Simulation summary

PBEsol+D3 predicts that a 2D slab of BiSb5Se3Te6 in Cm (1 layer) (remark: doubtful: it includes the strain energy of another functional's geometry) has an enthalpy of formation of -0.12 eV per atom.
DFT-LDA gives TiB in Pnma an enthalpy of formation of -0.90 eV per atom. In experiments on it, the formation enthalpy is -160 kJ/mol (298 K).
PBE+D3(BJ) gives GaInO3 in Cm (remark: doubtful: it includes the strain energy of another functional's geometry) an enthalpy of formation of -1.65 eV per atom.
DFT-LDA gives ZnMgSiO4 in I212121 (remark: doubtful: it includes the strain energy of another functional's geometry) an enthalpy of formation of -2.75 eV per atom.
MACE-MPA-0 (machine-learned potential) gives WGeSi in Cm an enthalpy of formation of -0.13 eV per atom.
DFT-LDA gives monoclinic NaOH in P21/m (remark: doubtful: it includes the strain energy of another functional's geometry) an enthalpy of formation of -1.53 eV per atom. In the lab, NaOH (Cmcm) shows a formation enthalpy of -425.61 kJ/mol (298.15 K).
DFT (PBE) predicts that ZnCd2S2Se in Imm2 (remark: doubtful: it includes the strain energy of another functional's geometry) has an enthalpy of formation of -0.66 eV per atom.
DFT (PBE) gives Si3GeO8 in P3m1 (remark: doubtful: it includes the strain energy of another functional's geometry) an enthalpy of formation of -2.36 eV per atom.
DFT (PBE) gives FeNi in C2/m an enthalpy of formation of -0.03 eV per atom.
optB88-vdW predicts that ZrHfCSi in Pmc21 (remark: doubtful: it includes the strain energy of another functional's geometry) has an enthalpy of formation of -0.41 eV per atom.
DFT (r2SCAN) predicts that Ti3Cu2TeP6O24 in R3 has an enthalpy of formation of -2.32 eV per atom.
PET-MAD-S 1.6 (machine-learned potential) predicts that Cd3Se2Te in P63mc has an enthalpy of formation of -0.69 eV per atom.
SevenNet-l3i5 (machine-learned potential) gives RbKSeBr3Cl3 in R3m (remark: doubtful: it includes the strain energy of another functional's geometry) an enthalpy of formation of -1.06 eV per atom.
DFT-LDA predicts that ZrTiSn2S8 in P3m1 (remark: doubtful: it includes the strain energy of another functional's geometry) has an enthalpy of formation of -1.02 eV per atom.
SevenNet-l3i5 (machine-learned potential) gives Al2ScYO6 in R3 an enthalpy of formation of -3.15 eV per atom.
DFT (PBE) predicts that Co2TaTiSi2 in Pmn21 (remark: doubtful: it includes the strain energy of another functional's geometry) has an enthalpy of formation of -0.76 eV per atom.
WC predicts that Ge5Si in Imm2 (remark: doubtful: it includes the strain energy of another functional's geometry) has an enthalpy of formation of 0.01 eV per atom.
DFT (PBE) predicts that AlGa2NAs2 in Imm2 has an enthalpy of formation of -0.28 eV per atom.
DFT (PBE) gives TaVO5 in P21/m an enthalpy of formation of -2.54 eV per atom.
DFT (r2SCAN) gives PdNi3Fe4B8 in Cm an enthalpy of formation of -0.15 eV per atom.
rSCAN gives LiGaS2 in P-3m1 (remark: doubtful: it includes the strain energy of another functional's geometry) an enthalpy of formation of -1.05 eV per atom.
PET-MAD-S 1.6 (machine-learned potential) gives Hf2Sn2S5Se2Te in P1 an enthalpy of formation of -1.00 eV per atom.
PET-OMAD-S (machine-learned potential) gives Al3InPAs3 in Pmm2 an enthalpy of formation of -0.39 eV per atom.
DFT (PBEsol) predicts that ordered In0.5Al0.5As in P3m1 has an enthalpy of formation of -0.29 eV per atom.